Simulation summary

Cs2KBiF6 (Fm-3m)
functional: HSE
formation energy: -2.71 eV/atom